DFT results

Crystal; Space group; Case; Method; Remark; Result; observed
monoclinic Cu2MoTe5; #3; -; r²SCAN+rVV10; -; computed Eg (direct) 0.71 eV; -
tetragonal RbCr4O8; #87; -; r²SCAN+U; -; "rigidity modulus 62 GPa; modulus of elasticity in tension 164 GPa"; -
monoclinic SrCoO2F; #11; no spin; r²SCAN+U; -; average volume per atom 13.3 Å3/atom; -
triclinic BaZrNbSe5; #1; -; DFT-r2SCAN; -; "largest local moment 0.54 μ_B; μ_0M_s 0.00 T; abs(P(EF)) 0.00 %; energetic preference for ferromagnetism over the lowest-lying alternative ordering -6 meV per magnetic atom"; -
monoclinic LuIrO4; #14; -; DFT-r2SCAN; -; computed Eg (direct) 0.45 eV; -
monoclinic ZrMnAu2; #12; -; DFT-r2SCAN; -; "mass per unit volume 12.61 g/cc; energy above the lowest-energy combination of other phases 70 meV/atom; cohesive energy Ec 4.41 eV/atom; DOS(EF) 0.39 per eV per atom"; -
tetragonal Ru2WO6; #113; double counting: fixed, bands: pbesol, kelvin: 600; PBEsol+DMFT at 600 K with a fixed double counting, paramagnetic; -; "band gap of the paramagnetic state from DMFT 0.0 eV; DMFT quasiparticle mass enhancement m*/mb 1.80; DMFT electronic specific heat coefficient per formula unit 21.2 mJ/(mol K²); largest long-lived local moment of the paramagnet along a single axis from dynamical mean-field theory 0.70 μ_B; largest equal-time local moment along one axis in DMFT 1.52 μ_B"; -
Zr2SbP; P63/mmc; (10-10) surface; DFT-r2SCAN; -; WF 4.21 eV; -
tetragonal MgNi2O4; #141; -; r²SCAN+U; -; average volume per atom 10.0 Å3/atom; -
triclinic Bi2IrSe5; #2; -; r²SCAN+rVV10; -; average volume per atom 26.6 Å3/atom; -
AgInF4; R-3m; -; GW (G0W0@HSE06); -; computed bandgap energy 4.95 eV; -
Cs3RbPb2Sn2; C2; -; HSE06 with spin-orbit coupling; -; HSE06+SOC band gap indirectness (E_dir − Eg) 0.17 eV; -
cubic Ti2MoMn; #225; -; DFT-r2SCAN; -; bulk modulus K 133 GPa; -
rhombohedral Ti13Mn5Cu6O4; #166; compare: mixture; RPBE; -; bandgap computed using the RPBE functional 0.00 eV; -
monoclinic BaMnFeS4; #12; -; DFT-r2SCAN; the magnetic order is undecided; "largest local moment 3.61 μ_B; μ_0M_s 0.00 T; energetic preference for ferromagnetism over the lowest-lying alternative ordering -85 meV per magnetic atom"; -
trigonal MnVSe3F; #156; -; r²SCAN+rVV10; -; computed bandgap energy 0.00 eV; -
orthorhombic YPtGe; #62; -; DFT-r2SCAN; -; average volume per atom 19.4 Å3/atom; -
orthorhombic Ti11B18C2; #71; -; DFT-r2SCAN; -; bulk modulus K 263 GPa; -
monoclinic Cu2TiO3(100) surface; #12; -; DFT-r2SCAN; -; valence band maximum below the vacuum level 4.46 eV; -
WGe2; I4/mmm; -; DFT-r2SCAN; -; "rigidity modulus 156 GPa; modulus of elasticity in tension 368 GPa"; -
triclinic In2IrO5; #2; -; DFT-r2SCAN; -; "largest local moment 0.43 μ_B; μ_0M_s 0.00 T; energetic preference for ferromagnetism over the lowest-lying alternative ordering -16 meV per magnetic atom"; -
hexagonal Zr2Mn3Si; #194; -; DFT-PBEsol; -; formation energy from the elements -0.46 eV/atom; -
α-PbO; #129; -; AFQMC on cohesion (with the RPA's size correction); -; "cohesive energy from auxiliary-field quantum Monte Carlo 4.30 eV/atom; correlation fraction of the cohesive energy (E_coh^corr/E_coh) 55 %"; cohesive energy = 3.4214 eV per atom (red, 0 K)
hexagonal Ti3B5C; #189; -; DFT-r2SCAN; -; "mass per unit volume 4.65 g/cc; energy above the lowest-energy combination of other phases 105 meV/atom; cohesive energy Ec 6.78 eV/atom; DOS(EF) 0.25 per eV per atom"; -